- orthorhombic barium magnesium selenide (BaMgSe₂) (Cmcm, no. 63), electron transport: r2SCAN + SOC S at carrier concentration 1e+18 cm⁻³ and T = 600 K -490 μV/K, S at carrier concentration 1e+19 cm⁻³ and T = 600 K -295 μV/K, S at carrier concentration 1e+20 cm⁻³ and T = 600 K -122 μV/K
- filled skutterudite ThFe₄P₁₂, electron transport: r2SCAN + SOC (remark: The undoped crystal's own electrons and holes change the coefficient by 10 μV/K or more up to 10¹⁸ per cm³ at 600 K and up to 10¹⁹ at 900 K, and the second set's often at heavier doping and lower temperature too. Those values, of which some even have their sign reversed, hang on the gap, and on giving electrons and holes the same relaxation time. r2SCAN usually makes a gap too narrow. HSE06 gives these bands a gap of 1.05 eV) S at carrier concentration 1e+18 cm⁻³ and T = 600 K -750 μV/K, S at carrier concentration 1e+19 cm⁻³ and T = 600 K -574 μV/K, S at carrier concentration 1e+20 cm⁻³ and T = 600 K -376 μV/K, S at carrier concentration 1e+21 cm⁻³ and T = 600 K -183 μV/K
- LiNb3O8 (C2/c), electrons: r2SCAN + SOC S at carrier concentration 1e+18 cm⁻³ and T = 600 K -700 μV/K, S at carrier concentration 1e+19 cm⁻³ and T = 600 K -502 μV/K, S at carrier concentration 1e+20 cm⁻³ and T = 600 K -305 μV/K, S at carrier concentration 1e+21 cm⁻³ and T = 600 K -118 μV/K
- triclinic Li₃Ga(BO₃)₂ (P1̄, no. 2), p-type carriers: r2SCAN + SOC (remark: The holes are so heavy that they may hop rather than move in bands, which the calculation assumes) S at carrier concentration 1e+18 cm⁻³ and T = 600 K 782 μV/K, S at carrier concentration 1e+19 cm⁻³ and T = 600 K 584 μV/K, S at carrier concentration 1e+20 cm⁻³ and T = 600 K 386 μV/K, S at carrier concentration 1e+21 cm⁻³ and T = 600 K 185 μV/K
- alpha-LaS₂, p-type carriers: HSE06 + SOC S at carrier concentration 1e+18 cm⁻³ and T = 600 K 655 μV/K, S at carrier concentration 1e+19 cm⁻³ and T = 600 K 457 μV/K, S at carrier concentration 1e+20 cm⁻³ and T = 600 K 260 μV/K, S at carrier concentration 1e+21 cm⁻³ and T = 600 K 74 μV/K
- ferroelectric LiTaO₃, p-type carriers: HSE06 + SOC S at carrier concentration 1e+18 cm⁻³ and T = 600 K 833 μV/K, S at carrier concentration 1e+19 cm⁻³ and T = 600 K 635 μV/K, S at carrier concentration 1e+20 cm⁻³ and T = 600 K 438 μV/K, S at carrier concentration 1e+21 cm⁻³ and T = 600 K 247 μV/K
- Ca3SiO (Pnma), electrons: HSE06 + SOC S at carrier concentration 1e+18 cm⁻³ and T = 600 K -459 μV/K, S at carrier concentration 1e+19 cm⁻³ and T = 600 K -270 μV/K, S at carrier concentration 1e+20 cm⁻³ and T = 600 K -112 μV/K
- BaCa(BO3)F (Cm), holes: HSE06 + SOC S at carrier concentration 1e+18 cm⁻³ and T = 600 K 717 μV/K, S at carrier concentration 1e+19 cm⁻³ and T = 600 K 519 μV/K, S at carrier concentration 1e+20 cm⁻³ and T = 600 K 320 μV/K, S at carrier concentration 1e+21 cm⁻³ and T = 600 K 116 μV/K
- monoclinic C₉H₉Br₂CuN₂ (C2/m, no. 12), p-type carriers: r2SCAN + SOC (remark: The undoped crystal's own electrons and holes change the coefficient by 10 μV/K or more up to 10¹⁹ per cm³ at 300 K, up to 10²¹ at 600 K and up to 10²¹ at 900 K, and the second set's often at heavier doping and lower temperature too. Those values, of which some even have their sign reversed, hang on the gap, and on giving electrons and holes the same relaxation time. r2SCAN usually makes a gap too narrow. HSE06 gives these bands a gap of 1.19 eV; The holes are so heavy that they may hop rather than move in bands, which the calculation assumes) S at carrier concentration 1e+18 cm⁻³ and T = 600 K -158 μV/K, S at carrier concentration 1e+19 cm⁻³ and T = 600 K -146 μV/K, S at carrier concentration 1e+20 cm⁻³ and T = 600 K -9 μV/K, S at carrier concentration 1e+21 cm⁻³ and T = 600 K 190 μV/K
- low-temperature GeS₂ (Fdd2, no. 43), p-type carriers: HSE06 + SOC (remark: The holes are so heavy that they may hop rather than move in bands, which the calculation assumes) S at carrier concentration 1e+18 cm⁻³ and T = 600 K 822 μV/K, S at carrier concentration 1e+19 cm⁻³ and T = 600 K 624 μV/K, S at carrier concentration 1e+20 cm⁻³ and T = 600 K 426 μV/K, S at carrier concentration 1e+21 cm⁻³ and T = 600 K 227 μV/K
- trigonal La₃Zn₃Ge₂SbO₁₄ (P321, no. 150), electron transport: r2SCAN + SOC S at carrier concentration 1e+18 cm⁻³ and T = 600 K -486 μV/K, S at carrier concentration 1e+19 cm⁻³ and T = 600 K -290 μV/K, S at carrier concentration 1e+20 cm⁻³ and T = 600 K -119 μV/K
- monoclinic ZnGeN₂ (P2₁/c, no. 14), electron transport: r2SCAN + SOC S at carrier concentration 1e+18 cm⁻³ and T = 600 K -381 μV/K, S at carrier concentration 1e+19 cm⁻³ and T = 600 K -194 μV/K, S at carrier concentration 1e+20 cm⁻³ and T = 600 K -62 μV/K